First-principles data

Crystal, System, Method, Remark, Result
"Lu–Ta pair (neutral atoms, isolated)", "CM-frame energies, classical scattering off the repulsive wall of the lowest electronic state found", scalar-relativistic ωB97M-V, not checked against measurements, momentum-transfer cross section (at 100 eV) 5.05 Å²; momentum-transfer cross section (at 300 eV) 3.39 Å²; momentum-transfer cross section (at 1000 eV) 2.06 Å²; momentum-transfer cross section (at 3000 eV) 1.23 Å²
"Re–Tl pair (neutral atoms, isolated)", "CM-frame energies, classical scattering off the repulsive wall of the lowest electronic state found", scalar-relativistic MP2, "not checked against measurements; less sure, as one determinant describes the pair poorly", momentum-transfer cross section (at 100 eV) 5.97 Å²; momentum-transfer cross section (at 300 eV) 3.89 Å²
"Ta–Hg pair (neutral atoms, isolated)", "CM-frame energies, classical scattering off the repulsive wall of the lowest electronic state found", scalar-relativistic Hartree-Fock, not checked against measurements, momentum-transfer cross section (at 100 eV) 5.73 Å²; momentum-transfer cross section (at 300 eV) 3.74 Å²; momentum-transfer cross section (at 1000 eV) 2.23 Å²; momentum-transfer cross section (at 3000 eV) 1.31 Å²
an isolated pair of neutral Lu and Pb atoms, "lowest electronic state found, classical scattering by the repulsive part of the potential, by centre-of-mass energy", scalar-relativistic ωB97M-V, not checked against measurements, momentum-transfer cross section (at 100 eV) 5.92 Å²; momentum-transfer cross section (at 300 eV) 3.83 Å²; momentum-transfer cross section (at 1000 eV) 2.24 Å²; momentum-transfer cross section (at 3000 eV) 1.31 Å²
"Os–Tl pair (neutral atoms, isolated)", "CM-frame energies, classical scattering off the repulsive wall of the lowest electronic state found", scalar-relativistic CCSD(T), "not checked against measurements; less sure, as one determinant describes the pair poorly", momentum-transfer cross section (at 100 eV) 5.98 Å²; momentum-transfer cross section (at 300 eV) 3.93 Å²